rev-vdW-DF2 predicts that monatomic chlorine adsorbed on the (100) facet of CoSi terminated by both Co and Si after adsorption of 16.6 silicon atoms per square nanometer (slab cell with a surface area of 1.56 nm²) (remark: this method missed its lab check on clean surfaces; the surface itself rearranges; the layer rearranges into a lower form than its reference; the clean surface's cell may differ in width) has an E_ads − E_ads(clean surface), positive if weaker of -0.92 eV.
RPBE//rev-vdW-DF2 gives TiI4 on the Si-terminated TiSi2(111) slab (Strukturbericht C54, initial Cl adatom density 10.3 per nm²) (slab cell with a surface area of 1.36 nm²) (remark: the same calculation in rev-vdW-DF2 missed its lab check on clean surfaces; the surface itself rearranges; the layer rearranges into a lower form than its reference; it may split as it lands; an adsorbed state may be short-lived; the layer has a lower arrangement that the search missed; may include a further rebuilding of the surface; it binds differently on the clean surface) an E_ads − E_ads(clean surface), positive if weaker of 0.16 eV.
RPBE//rev-vdW-DF2 predicts that NH3 adsorbed on Rh(111) precovered with 7.9 NH per nm² (1.01 nm² cell) (remark: the same calculation in rev-vdW-DF2 missed its lab check on clean surfaces; it binds differently on the clean surface) has an E_ads − E_ads(clean surface), positive if weaker of 0.56 eV.
optB88-vdW//rev-vdW-DF2 predicts that atomic H adsorbed on Ru(0001) precovered with 15.7 Si per nm² (1.59 nm² cell) (remark: the same calculation in rev-vdW-DF2 missed its lab check on clean surfaces; the search may have missed a lower arrangement of the layer; the clean surface's cell may differ in width) has an E_ads − E_ads(clean surface), positive if weaker of 0.20 eV.
r2SCAN+rVV10//rev-vdW-DF2 gives Al(CH3)3 adsorbed on Al/Ni-terminated NiAl(110) precovered with 0.6 iPr-amd per nm² (1.64 nm² cell, iPr-amd: N,N'-diisopropylacetamidinate) (remark: the same calculation in rev-vdW-DF2 missed its lab check on clean surfaces; the clean surface's cell may differ in width) an E_ads − E_ads(clean surface), positive if weaker of -0.03 eV.
RPBE//rev-vdW-DF2 predicts that Mo(CH2CHCH2)Cp(CO)2 adsorbed on Mo(110) precovered with 2.9 CH2CHCH2 per nm² (slab cell with a surface area of 1.75 nm²) (remark: the same calculation in rev-vdW-DF2 missed its lab check on clean surfaces; the layer rearranges into a higher form than its reference, and a lower one may exist; an adsorbed state may be short-lived; it may split as it lands; the search may have missed a lower arrangement of the layer) has an E_ads − E_ads(clean surface), positive if weaker of 3.32 eV.
RPBE//rev-vdW-DF2 gives Al(CH3)3 adsorbed on an aluminum-terminated RuAl(100) slab precovered with 16.7 fluorine atoms per nm² (slab cell with a surface area of 1.07 nm²) (remark: the same calculation in rev-vdW-DF2 missed its lab check on clean surfaces; the surface itself rearranges; an adsorbed state may be short-lived; it binds differently on the clean surface) an E_ads − E_ads(clean surface), positive if weaker of 0.74 eV.
rev-vdW-DF2 predicts that Al(CH3)3* on Al-terminated θ-CuAl2(001) with 5.5 Cl* per nm² already present (slab cell with a surface area of 1.46 nm²) (remark: this method missed its lab check on clean surfaces; the surface itself rearranges; the layer rearranges into a higher form than its reference, and a lower one may exist; it binds differently on the clean surface) has an E_ads − E_ads(clean surface), positive if weaker of 0.12 eV.
r2SCAN+rVV10//rev-vdW-DF2 gives atomic H adsorbed on Ir(111) precovered with 2.5 (MeCp) per nm² (slab cell with a surface area of 1.61 nm²) (remark: the same calculation in rev-vdW-DF2 missed its lab check on clean surfaces; the clean surface's cell may differ in width) an E_ads − E_ads(clean surface), positive if weaker of 0.05 eV.
rev-vdW-DF2 predicts that the Al(C2H5)3 adsorbate on the Al3Sc(111) slab with mixed Al–Sc termination and a pre-existing Cl adlayer of 6.9 atoms/nm² (slab cell with a surface area of 1.16 nm²) (remark: this method missed its lab check on clean surfaces; it binds differently on the clean surface) has an E_ads − E_ads(clean surface), positive if weaker of 0.65 eV.
rev-vdW-DF2 gives SiH3N(CH3)2 adsorbed on the Si-terminated (111) face of CoSi2 after preadsorption of 3.6 N(CH3)2 species per nm² (slab cell with a surface area of 1.12 nm²) (remark: this method missed its lab check on clean surfaces; it binds differently on the clean surface) an E_ads − E_ads(clean surface), positive if weaker of 0.56 eV.
r2SCAN+rVV10//rev-vdW-DF2 predicts that atomic Cl adsorbed on Ni/Si-terminated NiSi(111) precovered with 1.9 acac per nm² (1.54 nm² cell, acac: acetylacetonate) (remark: the same calculation in rev-vdW-DF2 missed its lab check on clean surfaces; the clean surface's cell may differ in width) has an E_ads − E_ads(clean surface), positive if weaker of 0.00 eV.